Simulation summary

Sn on Mg's site in MgO (Fm-3m) was studied in DD-RSH-CAM (remark: the host's gap may be too wide), where its transition level above valence band (+2/0) equals 6.06 eV and its transition level below conduction band (+2/0) equals 2.47 eV. Within detailed balance with unit sticking on r²SCAN+rVV10//rev-vdW-DF2, SiH4 adsorbed on Ni/Si-terminated NiSi(010) (axes b < a < c) (remark: the same calculation in rev-vdW-DF2 missed its lab check on binding energies; some starts fell apart, so it may be short-lived) is found to have a log10 of the desorption rate constant in s⁻¹ (200 °C) of 5.8, a log10 of the desorption rate constant in s⁻¹ (300 °C) of 7.6 and a log10 of the desorption rate constant in s⁻¹ (400 °C) of 8.8. Within HSE06 on r²SCAN geometries, an In atom (bonded to 6 O; 2.98 Å from the defect) at interstitial H (charge -1; as a hydroxyl; nearest metals Zn at 2.4 Å, In at 2.4 Å, In at 2.8 Å, Zn at 3.0 Å and In at 3.0 Å) in a-In-Zn-O (cation ratio In:Zn = 1:2) (remark: such values missed their lab check, which had only other elements; a learned potential made the glass; it may ionize in a larger cell; metals trap two of the electrons, and in HSE06 such forms are almost never as stable as charge +1) is found to have a quadrupole coupling C_Q of ¹¹⁵In of 286 MHz. The Co(i) defect in monoclinic hafnium dioxide (charge +2, spin 1/2, about Ci symmetry, nucleus: Co with 4 O at 1.87 to 1.89 Å and 2 Hf at 2.53 Å, part of the defect and with the most spin) was studied in PBEsol on HSE06 geometries (remark: transition-metal guests' couplings missed their lab check; the orbital term is left out, and may be large), where its isotropic ⁵⁹Co hyperfine coupling a equals 229 MHz and its axial ⁵⁹Co hyperfine coupling b (A∥ = a + 2b) equals 158 MHz. Within PBEsol, tetragonal (P42/nmc) Hf0.5Zr0.5O2 with Al on 6.25% of the cation sites and Ta on 6.25% of the cation sites (clamped to the polar phase's (001) plane at +2% biaxial strain, in its own lowest orientation, one quasi-random Hf14Zr14Al2Ta2O64 cell) (remark: not checked against measurements; the tetragonal cell is distorted, and is tetragonal only on average) is found to have a shortest edge of the pseudocubic cell of 5.020 Å, a middle edge of the pseudocubic cell of 5.096 Å and a longest edge of the pseudocubic cell of 5.348 Å. Within transition-state theory on r²SCAN+rVV10, the reaction [C4H9S]* + MoO2Cl2 → Cl* + [C4H9S]MoO2Cl at a full inhibitor layer of butanethiol (bound by BuSH + OH* → C4H9S* + H2O; 4.1 per nm²) on amorphous WO3, OH coverage 4.1 nm⁻² (native WOx model) (1.46 nm² cell, gas at 10 Pa) (remark: not checked against measurements; from a constrained structure, not a true saddle; one patch of a glass that a learned potential made; with estimated vibrations) is found to have a Arrhenius activation energy of the reaction from the adsorbed state (400 °C) of 1.64 eV, a log10 of the prefactor of the reaction from the adsorbed state in s⁻¹ (400 °C) of 13.2, a log10 of the rate constant of the reaction from the adsorbed state in s⁻¹ (400 °C) of 1.0, a log10 of the reverse rate constant in s⁻¹ (400 °C) of 3.4 and a log10 of the reaction probability per collision (400 °C) of -11.1. Within r²SCAN+rVV10, a C atom (in C6H6N; bonded to N and 2 C) of the adsorbed product of the step OH* + aniline → NHPh* + H2O on silanol-terminated SiO2 (α-cristobalite, (101) face) with 4.9 single ≡Si–OH sites per nm² (coverage 0.61 per nm²) (remark: the product may have lower forms) is found to have a bond length C-N of 1.39 Å, a bond length C-C of 1.40 Å and a height above the adsorbate-free surface's top heavy atom of 1.1 Å. A Ga atom (bonded to 4 O; 3.38 Å from the defect) at an O vacancy holding one H (charge +1; as H on metal; the missing O was bonded to 2 In and 1 Ga; nearest metals Ga at 1.9 Å, In at 2.3 Å, In at 2.6 Å, Zn at 2.8 Å and In at 3.1 Å) in amorphous InGaZnO4 quenched at 270 K/ps was studied in HSE06 on r²SCAN geometries (remark: such values missed their lab check; a learned potential made the glass), where its quadrupole coupling C_Q of ⁷¹Ga equals 15.6 MHz. rhombohedral silver antimony ditelluride (r2SCAN structure) was studied in LAK + Boltzmann transport with a constant mean free path (remark: the same calculation in r2SCAN missed its lab check; without dispersion, so weakly bound layers or chains may lie too far apart; the lattice has imaginary phonons at 295 K in one or more functionals; the mean Hall coefficient's sign depends on the scattering that is assumed), where its ordinary weak-field Hall coefficient at 295 K (negative if electron-like) (field along a) equals 13.3 ×10⁻¹⁰ m³/C, its ordinary weak-field Hall coefficient at 295 K (negative if electron-like) (field along c) equals 17.3 ×10⁻¹⁰ m³/C and its ordinary weak-field Hall coefficient at 295 K (negative if electron-like) (averaged over directions) equals 14.6 ×10⁻¹⁰ m³/C. the reaction Rh(acac)(cod)(g) + 3/2 CH3CH(CH3)OH(g) → Rh(s) + 3/2 CH3C(CH3)O(g) + CH2CO(g) + 5 C2H4(g) + CO(g) (acac: acetylacetonate, cod: 1,5-cyclooctadiene) was studied in RPBE//rev-vdW-DF2 (remark: this method missed its lab check, putting depositions too far uphill), where its electronic reaction energy equals 4.01 eV, its reaction free energy with each gas at 1 bar (200 °C) equals -1.73 eV, its reaction free energy with each gas at 1 bar (300 °C) equals -2.79 eV and its reaction free energy with each gas at 1 bar (400 °C) equals -3.85 eV. Cu adatom on a free-standing 1H-MoS2 monolayer containing a single top-layer S vacancy (where it lands from above, in a periodic sheet of 80 atoms) was studied in HSE06+rVV10 on r²SCAN+rVV10 geometries, where its highest filled level relative to the vacuum (on the atom's side) equals -5.58 eV and its lowest empty level relative to the vacuum (on the atom's side) equals -4.68 eV. La/Ga co-doped SrTiO3 perovskite (4 La replacing Sr and 4 Ga replacing Ti per 8 f.u.) (one quasi-random cell, stress-free, space group P1, pseudocubic axes a ≤ b ≤ c, single domain at 0 K and fixed strain) was studied in PBEsol (remark: the same calculation in r2SCAN+rVV10 missed its lab check; the cell is polar, so this may be a frozen ferroelectric's response; omits the quantum motion that keeps real SrTiO3 non-polar), where its lowest principal static permittivity equals 51.1, its middle principal static permittivity equals 67.0 and its highest principal static permittivity equals 77.1. Within r²SCAN+rVV10, SiMe3F adsorbed on a free monolayer of MoS2 (coverage 0.72 per nm², intact) is found to have a net Bader charge on the adsorbate of -0.01 e and a vacuum level shift on adsorption of -0.35 eV. The etch step NF3(g) → 3 F (each on 3 Ti) + N (on 3 Ti) (NF3 breaking its N-F bond) on pristine Ti(0001) surface (1.19 nm² cell) was studied in transition-state theory on r²SCAN+rVV10 (remark: not checked against measurements; r2SCAN+rVV10's magnetism here may be an artefact), where its log10 of the rate of crossing the barrier in s⁻¹ (from the gas at 1 Torr, per free site, 600 °C) equals 4.3. The reaction Si-H* + SiCl4 → Si-Cl* + SiHCl3 on Si(110), with one H on each top Si atom (1.25 nm² cell) was studied in ωB97M-V//r²SCAN+rVV10 with a CCSD(T) cluster correction (remark: not checked against measurements), where its reaction energy (from the separated reactants to the adsorbed products) equals -0.43 eV, its reaction energy (from the separated reactants to the separated products) equals -0.08 eV and its desorption energy of the gaseous product equals 0.35 eV. Within r²SCAN+rVV10, an N atom (in C4H12N2Si; bonded to 2 C and Si, and to Ru of the surface) of reacted SiH2(NMe2)2 (split into C4H13N2Si (on Ru) and H (on Ru)) on bare Ru(0001) (coverage 0.99 per nm²) (remark: other products may be lower) is found to have a bond length N-C of 1.47 Å, a bond length N-Si of 1.82 Å, a bond length N-Ru (to the surface) of 2.23 Å and a height above the adsorbate-free surface's top heavy atom of 2.3 Å. Within PBE0-D3(BJ)//ωB97X-D3(BJ), gaseous NbCl2⁻ (triplet, anion of: niobium dichloride) (remark: a ground state's spin is unsure) is found to have an electronic energy of the quintet relative to the triplet of -0.35 eV. the gas-phase dissociative ionization e⁻ + GeCl3(OtBu) → GeCl3⁺ + OtBu + 2 e⁻ was studied in ωB97M-V//ωB97X-D3(BJ) (remark: not checked against measurements), where its thermochemical threshold energy at 0 K equals 12.16 eV. Within PBEsol + Boltzmann transport with a constant relaxation time, Ni3Sn-type La3Al (P63/mmc) (r2SCAN structure) (remark: the same calculation in r2SCAN missed its lab check on Hall coefficients for a constant mean free path; a component's sign depends on the scattering that is assumed) is found to have an ordinary weak-field Hall coefficient at 295 K (negative if electron-like) (field along a) of 0.064 ×10⁻¹⁰ m³/C, an ordinary weak-field Hall coefficient at 295 K (negative if electron-like) (field along c) of -3.31 ×10⁻¹⁰ m³/C and an ordinary weak-field Hall coefficient at 295 K (negative if electron-like) (averaged over directions) of -1.06 ×10⁻¹⁰ m³/C. Within PBE0-D3(BJ), the gas-phase reaction Si(tBu)4 → SiH(tBu)3 + Me2C=CH2 (remark: not checked against measurements) is found to have a reaction enthalpy at 298 K of 57.1 kJ/mol and a reaction entropy at 298 K and 1 bar of 227 J/(mol K). one CO molecule + free-standing holey graphene (ten-atom vacancy of two fused rings, 8 rim atoms each decorated with a single H) was studied in RPBE-D3(0) on r²SCAN+rVV10 geometries (remark: r2SCAN+rVV10 missed its lab check on the few such cases measured; partly strain, at r2SCAN+rVV10's lattice constant), where its barrier to pass through the sheet from its physisorption well equals 0.12 eV. Within r²SCAN with HSE06 band edges, the Se(Si) defect in β-moly disilicide (P6222) (with the pure elements as reservoirs) (remark: an unsure finite-size correction; not checked against measurements) is found to have a formation energy with Fermi level in mid gap of 3.29 eV and a most stable charge with Fermi level in mid gap of 1 e. The Si(Al) defect in RuAl (ruthenium monoaluminide) (Pm-3m) was studied in optB86b-vdW on r²SCAN geometries (remark: not checked against measurements), where its solution energy (against bulk Si and bulk Al) equals -0.37 eV. tetragonal (P42/nmc) HfO2 with Sc on 12.5% of the cation sites and Ta on 12.5% of the cation sites (stress-free, one quasi-random Hf24Sc4Ta4O64 cell) was studied in LDA (remark: the same calculation in r2SCAN+rVV10 missed its lab check; the tetragonal cell is distorted, and is tetragonal only on average), where its energy relative to the polar Pca21 phase equals 62.6 meV per formula unit. shandite-type Rh3In2S2 (r2SCAN structure) was studied in r²SCAN+SOC, where its ballistic conductance per area (across the (0001) plane) equals 0.354 ×10¹⁵ S/m², its ballistic conductance per area (across the (10-10) plane) equals 0.358 ×10¹⁵ S/m², its ballistic conductance per area (across the (11-20) plane) equals 0.357 ×10¹⁵ S/m² and its ballistic conductance per area (across the (10-11) plane) equals 0.375 ×10¹⁵ S/m². SiCl2 loss from the ring (cyclo[CH(SiCl2)CHCHCHCH]* → (Cp)* + SiCl2*) on the Si-terminated (011) face of PtSi with axes b < a < c was studied in optB88-vdW//rev-vdW-DF2 (remark: not checked against measurements), where its reaction energy (each species adsorbed separately) equals 0.71 eV. The N(Al) defect in AlN (aluminium nitride) (charge -2, spin 1, about Cs symmetry, nucleus: Al with 4 N at 1.81 to 1.96 Å, 2.41 Å from the atom with the most spin) was studied in r²SCAN on HSE06 geometries, where its quadrupole coupling eQVzz/h of ²⁷Al equals -10.2 MHz and its net spin on the atom (in its Voronoi cell) equals 0.014 electrons. dissociative ionization of gaseous CH2FCH2 into C2H3F + H⁺ + 2 e⁻ by electron impact (parent molecule: 2-fluoroethyl radical) was studied in ωB97M-V//ωB97X-D3(BJ) (remark: not checked against measurements), where its thermochemical threshold energy at 0 K equals 14.81 eV. Hf on Ti's site in rock-salt TiN (Fm-3m) was studied in RPBE (remark: not checked against measurements), where its relaxation volume equals 5.3 Å³, its slope of the formation energy with tensile biaxial strain in the (001) plane equals -134 meV/% and its slope of the formation energy with tensile strain under uniaxial stress along [100] equals -55 meV/%. Within rev-vdW-DF2, an adlayer of CH3 on Ni-terminated δ-Ni2Si(100) (axes b < a < c) (1.05 nm² cell) (remark: the surface itself rearranges) is found to have a work function (11.5 per nm²) of 4.39 eV and a mean Bader charge per adsorbate (11.5 per nm²) of -0.39 e. Within PBEsol, a perovskite SrTiO3 supercell of 8 formula units with 1 Ti replaced by Zn and another 2 by Nb (lowest arrangement found, stress-free, space group P1) (remark: not checked against measurements; functionals give different space groups) is found to have a lowest zone-center optical phonon (40-atom cell, no LO-TO splitting) of 30 cm-1 and a highest zone-center optical phonon (40-atom cell, no LO-TO splitting) of 823 cm-1. the gas-phase abstraction Ru(cymene)(chd) + OH → Ru(cyclo[C(C(CH3)2)CHCHC(CH3)CHCH])(chd) + H2O (chd: 1,3-cyclohexadiene, cymene: p-cymene) was studied in transition-state theory with Eckart tunneling on PBE0-D3(BJ)//ωB97X-D3(BJ) (remark: not checked against measurements; overstated, as the saddle lies below the reactants), where its log10 of the rate constant in cm³ molecule⁻¹ s⁻¹ (100 °C, high-pressure limit) equals -9.3, its log10 of the rate constant in cm³ molecule⁻¹ s⁻¹ (200 °C, high-pressure limit) equals -9.2, its log10 of the rate constant in cm³ molecule⁻¹ s⁻¹ (300 °C, high-pressure limit) equals -9.2 and its log10 of the rate constant in cm³ molecule⁻¹ s⁻¹ (400 °C, high-pressure limit) equals -9.4.